Computed values

Compound & Symmetry & System & Method & Remark & Activation energy of diffusion at a fixed vacancy concentration [eV] \\
\hline
tungsten disilicide & I4/mmm & vacancy-assisted Cd migration, substitutional on the Si site, paired with V_Si & DFT-r2SCAN & this method missed its lab check; may not be converged with the cell's size & 0.94 \\
Ru2Al3 & I4/mmm & vacancy-assisted Mo migration, substitutional on the Al site, paired with V_Al & DFT-r2SCAN & this method missed its lab check & 0.95 \\
tantalum disilicide & P6_222 & vacancy-assisted Nb migration, substitutional on the Ta site, paired with V_Ta & RPBE on r2SCAN geometries & the same calculation in r2SCAN missed its lab check; an upper bound & 5.28 \\
cobalt disilicide & Fm-3m & vacancy-assisted Cr migration, substitutional on the Co site, paired with V_Co & DFT-r2SCAN & this method missed its lab check; an upper bound & 1.52 \\
rhodium aluminide & Pm-3m & vacancy-assisted Au migration, substitutional on the Al site, paired with V_Al & DFT-r2SCAN & this method missed its lab check & 2.76 \\
purple plague & Fm-3m & vacancy-assisted Ru migration, substitutional on the Al site, paired with V_Al & optB86b-vdW on r2SCAN geometries & the same calculation in r2SCAN missed its lab check; an upper bound & 0.67 \\
TaN & P-6m2 & Os migration by the vacancy mechanism, on Ta's site, paired with a vacancy of Ta & DFT-r2SCAN & this method missed its lab check & 2.36 \\
titanium monosilicide & Pnma & vacancy-assisted Mg migration, on the Si site, paired with a V_Si, axes b < c < a & DFT-r2SCAN & this method missed its lab check; an upper bound & 2.90 \\